InAlP2 (Cm), neutral In vacancy (site 3 of 3), 36-atom cell, from the pure elements / r²SCAN+D3(BJ) (remark: doubtful: it includes the strain energy of another functional's geometry) / defect formation energy: 3.80 eV
MgZrPtPd(110) slab (F-43m, #216), thickness t = 6.9 Å / rMS-RPBEl (remark: doubtful) / density of states N(E) averaged over approximately E_F ± 0.2 eV: 0.671 states/eV per atom